We ran r²SCAN+SOC on B substituting for C in Ti4AuZnC2 in P-6m2 (1 in 8) and found that its density of states within about 0.4 eV of the Fermi level is 0.656 states/eV per atom.

When the (110) face of Au₄Cu in No. 139 (8.1 Å thick layer) is calculated with DFT (r2SCAN), the density of states within about 0.2 eV of the Fermi level is 0.298 states/eV per atom.